Compound  Space group  Method  Remark  Net magnetic moment [μB per atom]
3R-copper(I) gallium oxide  -  r2SCAN  -  0.00
SbAs3O6  P4332  HSE06  -  0.00
HgCdAsBr  Pmc21  r2SCAN+rVV10  -  0.00
FeCaB4  No. 55  r2SCAN  -  0.00
SnCd3Cu9Sb3S13  No. 161  HSE06  -  0.00
ordered Rb0.75Li0.25Br  No. 129  r2SCAN+rVV10  -  0.00
Ba2ZrO6Te  No. 8  r2SCAN  -  0.00
tin(II) tungstate (SnWO4)  No. 88  r2SCAN  -  0.00
Ga2ScGe  No. 123  r2SCAN  -  0.00
chalcopyrite-type zinc silicon diphosphide  -  r2SCAN  -  0.00
ZnInON  Pca21  r2SCAN  -  0.00
Mg2Nd3Sb3O14  No. 166  r2SCAN  4f moments left out  0.00